Relaxed structures from a DFT study of one H2 molecule on free-standing graphene with a 16-atom hole (four rings, fused as in pyrene) whose 10 rim atoms are replaced by O

They can include metastable forms, forms that only their symmetry keeps from distorting, and reference structures, such as a clean host or a free molecule. Many lattices were held, and may come from another functional. Learned potentials proposed many of the starting structures, and made any amorphous part.

A sheet (102 C, 2 H and 10 O atoms), relaxed in r2SCAN+rVV10:
114
Lattice="19.6483 0 0 -9.8242 17.0159 0 0 0 14" pbc="T T F"
H 18.466 0.659 6.657
O 15.393 2.457 7.15
C 14.173 0.338 7.152
O 4.253 0.444 7.154
C 6.716 0.361 7.154
C 9.196 0.361 7.154
C 11.677 0.354 7.154
C 14.191 1.743 7.152
C 4.328 1.806 7.154
C 6.751 1.769 7.154
C 9.211 1.772 7.154
C 11.695 1.767 7.153
O 3.103 2.419 7.154
C 5.508 2.486 7.154
C 7.974 2.475 7.154
C 10.453 2.483 7.153
C 12.94 2.452 7.152
C 3.022 3.848 7.154
O -1.761 3.916 7.153
O 0.525 3.907 7.154
C 5.498 3.918 7.154
C 7.975 3.904 7.153
C 10.449 3.892 7.153
C 12.93 3.879 7.152
C 15.41 3.855 7.152
C 1.804 4.552 7.155
C 4.261 4.591 7.154
C 6.732 4.614 7.154
C 9.202 4.605 7.153
C 11.691 4.594 7.152
C 14.17 4.583 7.152
C 16.618 4.573 7.153
C -0.618 4.662 7.154
C -3.063 6.007 7.154
C -0.619 6.023 7.155
C 1.827 5.996 7.155
C 4.276 6.017 7.155
C 6.74 6.032 7.154
C 9.202 6.031 7.153
C 11.678 6.021 7.153
C 14.141 6.004 7.153
C -1.861 6.741 7.155
C 0.626 6.73 7.156
C 3.055 6.722 7.155
C 5.511 6.734 7.155
C 7.976 6.739 7.153
C 10.437 6.744 7.153
C 12.9 6.722 7.153
C 15.356 6.726 7.154
C 0.612 8.147 7.156
C 3.059 8.149 7.156
C -4.303 8.155 7.154
C -1.861 8.153 7.156
C 5.514 8.16 7.155
C 7.971 8.163 7.154
C 10.431 8.158 7.153
C 12.895 8.153 7.153
C -3.089 8.874 7.155
C -0.624 8.868 7.156
C 1.836 8.863 7.156
C 4.292 8.866 7.155
C 6.748 8.876 7.154
C 9.194 8.879 7.153
C 11.668 8.873 7.153
C 14.11 8.871 7.154
C -5.55 10.3 7.154
C -3.094 10.304 7.155
C -0.631 10.282 7.157
C 1.83 10.287 7.157
C 4.296 10.292 7.156
C 6.752 10.304 7.154
C 9.18 10.296 7.153
C 11.668 10.285 7.153
C -4.335 11.023 7.155
C -1.872 11.006 7.156
C 0.604 10.995 7.157
C 3.067 10.994 7.156
C 5.53 11.009 7.155
C 7.979 11.03 7.154
C 10.425 11.003 7.153
C 12.869 11.019 7.153
C -4.364 12.443 7.155
C -1.885 12.432 7.156
C 0.604 12.421 7.157
C 3.074 12.412 7.156
C 5.545 12.435 7.155
C 10.424 12.365 7.153
C -6.812 12.454 7.153
C 8.002 12.474 7.153
C -3.124 13.147 7.155
C -0.643 13.134 7.156
C 1.832 13.122 7.156
C 4.309 13.108 7.155
O 9.281 13.12 7.153
O 11.566 13.111 7.152
C -5.604 13.172 7.154
C 6.784 13.178 7.154
C -0.646 14.543 7.156
C 4.298 14.54 7.155
O -5.587 14.569 7.154
C -3.134 14.574 7.155
C 1.833 14.551 7.156
O 6.703 14.608 7.153
C 5.478 15.22 7.153
C -4.385 15.283 7.154
C -1.889 15.259 7.155
C 0.595 15.254 7.155
C 3.055 15.257 7.155
O 5.552 16.583 7.152
C -4.367 16.688 7.154
C -1.871 16.672 7.155
C 0.61 16.665 7.155
C 3.09 16.665 7.154
H 18.727 0.555 7.343

A sheet (102 C, 2 H and 10 O atoms), relaxed in r2SCAN+rVV10:
114
Lattice="19.6483 0 0 -9.8242 17.0159 0 0 0 14" pbc="T T F"
C 14.188 0.337 5.732
O 4.268 0.443 5.733
C 6.73 0.36 5.733
C 9.211 0.36 5.733
C 11.692 0.354 5.733
C 14.205 1.742 5.731
C 4.343 1.805 5.733
C 6.765 1.768 5.733
C 9.226 1.771 5.733
C 11.71 1.767 5.733
O 3.118 2.417 5.732
C 5.523 2.485 5.733
C 7.988 2.474 5.733
C 10.467 2.482 5.734
C 12.954 2.452 5.733
O 15.407 2.456 5.725
C 3.037 3.847 5.733
O -1.746 3.915 5.73
O 0.539 3.905 5.732
C 5.512 3.917 5.733
C 7.989 3.903 5.734
C 10.464 3.891 5.735
C 12.944 3.878 5.734
C 15.425 3.855 5.732
C 1.818 4.551 5.733
C 4.276 4.59 5.734
C 6.746 4.613 5.734
C 9.217 4.605 5.735
C 11.706 4.593 5.736
C 14.185 4.583 5.735
C 16.633 4.572 5.734
C -0.604 4.661 5.733
C -3.048 6.006 5.737
C -0.604 6.022 5.734
C 1.842 5.995 5.733
C 4.291 6.016 5.734
C 6.754 6.031 5.735
C 9.217 6.03 5.737
C 11.693 6.02 5.738
C 14.156 6.003 5.738
C -1.847 6.74 5.736
C 0.641 6.729 5.734
C 3.069 6.721 5.734
C 5.525 6.733 5.734
C 7.991 6.738 5.736
C 10.451 6.743 5.738
C 12.915 6.721 5.739
C 15.37 6.725 5.738
C 0.627 8.146 5.734
C 3.073 8.149 5.733
C -4.289 8.154 5.739
C -1.847 8.152 5.736
C 5.529 8.159 5.735
C 7.985 8.162 5.737
C 10.445 8.157 5.739
C 12.91 8.152 5.74
C -3.074 8.873 5.738
C -0.609 8.868 5.735
C 1.851 8.862 5.733
C 4.307 8.865 5.734
C 6.762 8.876 5.736
C 9.209 8.878 5.738
C 11.682 8.872 5.74
C 14.124 8.871 5.74
C -5.535 10.299 5.74
C -3.079 10.303 5.737
C -0.616 10.282 5.734
C 1.845 10.286 5.733
C 4.31 10.292 5.734
C 6.766 10.303 5.736
C 9.195 10.295 5.738
C 11.682 10.284 5.74
C -4.32 11.022 5.738
C -1.857 11.005 5.735
C 0.619 10.994 5.733
C 3.081 10.994 5.733
C 5.545 11.009 5.735
C 7.994 11.029 5.737
C 10.44 11.002 5.739
C 12.884 11.019 5.74
C -4.349 12.442 5.737
C -1.87 12.431 5.734
C 0.619 12.42 5.733
C 3.089 12.411 5.733
C 5.56 12.435 5.735
C 10.439 12.364 5.739
C -6.797 12.453 5.739
C 8.017 12.474 5.737
C -3.109 13.146 5.735
C -0.628 13.133 5.733
C 1.846 13.121 5.733
C 4.323 13.108 5.734
O 9.296 13.119 5.737
O 11.581 13.11 5.739
C -5.589 13.171 5.737
C 6.799 13.177 5.735
C -0.632 14.542 5.733
C 4.313 14.54 5.734
O -5.572 14.568 5.735
C -3.119 14.573 5.734
C 1.848 14.55 5.733
O 6.718 14.607 5.734
C 5.493 15.22 5.733
C -4.37 15.282 5.734
C -1.874 15.258 5.733
C 0.61 15.254 5.733
C 3.07 15.257 5.733
O 5.568 16.582 5.731
C -4.352 16.688 5.733
C -1.856 16.671 5.733
C 0.625 16.665 5.733
C 3.105 16.664 5.733
H 17.145 1.512 7.62
H 17.467 1.371 8.275

A sheet (102 C, 2 H and 10 O atoms), relaxed in r2SCAN+rVV10:
114
Lattice="19.6483 0 0 -9.8242 17.0159 0 0 0 14" pbc="T T F"
H 16.449 1.241 5.533
H 16.605 1.239 6.26
C 11.695 0.346 8.449
C 9.214 0.352 8.448
C 9.229 1.763 8.449
C 11.713 1.759 8.45
C 7.992 2.466 8.45
C 10.471 2.474 8.449
C -0.612 10.274 8.45
C -1.854 10.997 8.45
C 0.622 10.986 8.45
C -1.867 12.424 8.449
C 0.622 12.412 8.449
C -3.105 13.139 8.45
C -0.625 13.125 8.449
C 1.85 13.114 8.449
C -0.628 14.535 8.449
C 1.851 14.543 8.449
C -3.115 14.565 8.45
C -1.871 15.25 8.449
C 0.613 15.246 8.448
C 3.074 15.249 8.45
C -1.853 16.663 8.449
C 0.628 16.657 8.448
C 14.191 0.329 8.454
O 4.271 0.435 8.453
C 6.734 0.352 8.45
C 14.209 1.734 8.456
C 4.347 1.797 8.453
C 6.769 1.76 8.45
O 3.121 2.409 8.454
C 12.958 2.444 8.453
O 15.41 2.448 8.467
C 5.526 2.477 8.452
C 3.04 3.839 8.454
C 15.428 3.846 8.457
O -1.742 3.906 8.456
O 0.543 3.898 8.455
C 5.516 3.909 8.452
C 7.993 3.895 8.45
C 10.467 3.883 8.45
C 12.948 3.87 8.453
C 1.822 4.543 8.454
C 4.279 4.582 8.453
C 6.75 4.605 8.451
C 9.22 4.597 8.45
C 11.709 4.585 8.452
C 14.188 4.575 8.454
C 16.636 4.564 8.454
C -0.6 4.653 8.454
C -3.045 5.998 8.452
C -0.601 6.014 8.453
C 1.845 5.987 8.453
C 4.294 6.008 8.453
C 6.758 6.023 8.452
C 9.22 6.022 8.451
C 11.696 6.012 8.451
C 14.159 5.995 8.452
C -1.843 6.732 8.452
C 0.644 6.721 8.452
C 3.073 6.713 8.453
C 5.529 6.725 8.452
C 7.994 6.73 8.451
C 10.455 6.735 8.451
C 12.918 6.713 8.451
C 15.374 6.717 8.452
C -4.285 8.146 8.451
C -1.843 8.144 8.451
C 0.63 8.138 8.451
C 3.077 8.141 8.452
C 10.448 8.149 8.451
C 12.913 8.144 8.451
C 5.532 8.152 8.452
C 7.989 8.155 8.452
C -3.071 8.865 8.451
C -0.606 8.86 8.451
C 1.854 8.854 8.451
C 4.31 8.857 8.452
C 6.766 8.868 8.452
C 9.212 8.87 8.452
C 11.686 8.864 8.451
C 14.128 8.863 8.451
C -5.531 10.291 8.451
C -3.076 10.295 8.45
C 1.849 10.278 8.451
C 4.314 10.284 8.452
C 6.77 10.295 8.453
C 9.198 10.287 8.452
C 11.686 10.276 8.452
C -4.316 11.014 8.451
C 3.085 10.986 8.451
C 5.548 11.001 8.452
C 7.997 11.021 8.453
C 10.444 10.994 8.452
C 12.887 11.01 8.452
C -6.794 12.445 8.452
C -4.346 12.434 8.451
C 3.093 12.404 8.45
C 5.563 12.427 8.452
C 10.443 12.355 8.453
C 8.021 12.466 8.453
C 4.327 13.1 8.451
O 9.3 13.111 8.453
O 11.585 13.101 8.453
C -5.586 13.163 8.451
C 6.802 13.169 8.453
C 4.317 14.532 8.451
O -5.568 14.56 8.451
O 6.722 14.599 8.454
C 5.496 15.212 8.453
C -4.367 15.274 8.451
O 5.571 16.574 8.458
C -4.349 16.68 8.451
C 3.109 16.656 8.45
